Within r2SCAN+rVV10, H2S on Ru(0001) with every fcc hollow filled by H (coverage 0.99 per nm², intact) is found to have a sum of the net atomic Bader charges over the adsorbate of 0.02 e and a work function shift upon adsorption of 0.03 eV. atomic Mo adsorbed on Mo(110) precovered with 4.5 CN per nm² (1.12 nm² cell) was studied in rev-vdW-DF2, where its Bader net charge Q_ads equals 0.63 e, its adsorbate-induced work function change equals -0.36 eV and its highest harmonic wavenumber of the adsorbate equals 257 cm⁻¹.